Simulation summary

A Hg substitutional on Ga ($\mathrm{Hg_{Ga}}$) (6-fold site) in alpha-Ga$_{4}$GeO$_{8}$ (substituted fraction x = 1/8) was studied in DFT-PBEsol (remark: doubtful), where its net magnetic moment of the simulation cell (spin only) equals 0.500 Bohr magnetons and its maximum site-projected spin moment equals 0.127 Bohr magnetons.
Within DFT-PBEsol, a neutral Pd vacancy in Sr2PdAg3Sb4 [P-4m2] (40-atom cell, from the pure elements) is found to have a formation enthalpy of 1.10 eV.
A P substitutional on C ($\mathrm{P_{C}}$) (site 4 of 8) in TiSi$_{3}$C$_{4}$ [P3m1] (12.5% P substitution) was studied in DFT-r2SCAN (remark: doubtful), where its net magnetic moment of the simulation cell (spin only) equals 0.253 Bohr magnetons and its maximum site-projected spin moment equals 0.092 Bohr magnetons.
the (11-20) Zn$_{2}$Cd$_{3}$Se$_{2}$Te$_{3}$ surface [R3m] (thickness t = 8.7 Å) was studied in HISS, where its IP equals 6.20 eV.
Experiment gives ZnS (F-43m) a band gap of 3.54 eV (zincblende, 300 K, direct). Within BEEF-vdW, zinc-blende ZnS [F-43m] is found to have a calculated widest gap in the density of states around E$_{F}$ of 2.289 eV and a calculated gap between the highest occupied and lowest unoccupied levels of 2.289 eV.
Pd$_{4}$Pt$_{4}$Mg [I4/mmm] was studied in EAM (force field), where its K$_{0}$ equals 190 GPa.
A 2D slab of TeSe$_{2}$ was studied in DFT-PBEsol, where its electron affinity equals 5.09 eV.
the (11-20) LaNa$_{3}$Cl$_{6}$ surface [R-3] (thickness t = 3.5 Å) was studied in DFT-PBEsol, where its surface formation energy equals 0.19 J m⁻².
The neutral La vacancy ($\mathrm{V_{La}}$) in lanthanum orthoniobate [P2/c] (24-site supercell, all Δμ = 0 relative to the elemental phases) was studied in PET-OMat-S (machine-learned potential), where its formation enthalpy equals 13.58 eV.
Within DFT-PBEsol, a neutral As-on-Fe antisite in Sr3Cu2Fe2As4 [P-3m1] (33-atom cell, from the pure elements) is found to have a formation enthalpy of 0.31 eV.
the (110) RuTi$_{3}$ surface [Fm-3m] (thickness t = 11.0 Å) was studied in BLYP, where its net magnetization equals 0.27 μB/atom.
Within r2SCAN+rVV10, the (100) surface of Cd3Zn2S3Se2 [Imm2] (8.1 Å film) is found to have an IP of 5.99 eV.
A Ru substitutional on Cu ($\mathrm{Ru_{Cu}}$) (next to 4 Al and 4 Cu) in β1-AlCu$_{3}$ [Fm-3m] (substituted fraction x = 1/24) was studied in PET-OMat-S (machine-learned potential), where its substitutional energy equals 0.06 eV.
Within DFT (LDA), Fe substituting for Rh in LiRhGa2 [Fm-3m] (1 in 8) is found to have a density of states within about 0.4 eV of the Fermi energy of 0.399 states/eV per atom, a spin polarization near the Fermi level of -1.78 % and a maximum site-projected spin moment of 0.867 Bohr magnetons.
RbMg4P2As [P4/mmm] was studied in HLE17, where its calculated widest gap in the density of states around E$_{F}$ equals 1.918 eV and its calculated gap between the highest occupied and lowest unoccupied levels equals 1.918 eV.
Within DFT-r2SCAN, the (100) Cd$_{3}$Mg$_{2}$Te$_{5}$ surface [I-4m2] (thickness t = 4.6 Å) is found to have an IP of 5.83 eV.